Computed values

hybrid DFT (HSE06) gives RuPSe (space group P2_1/c, no. 14) (biaxial ε∥ = +0.75%, (001) plane) a calculated smallest direct gap of 1.595 eV, an energy relative to the unstrained cell of 2.376 meV/atom and a mean in-plane stress, positive in tension of 3.131 GPa.
B3PW91 gives Li2RaGeSe4 (space group I-42m, no. 121) ((001) in-plane biaxial strain of +1.6%, no out-of-plane cell relaxation) a calculated smallest direct gap of 2.862 eV, an energy relative to the unstrained cell of 3.329 meV/atom and a mean in-plane stress, positive in tension of 1.247 GPa.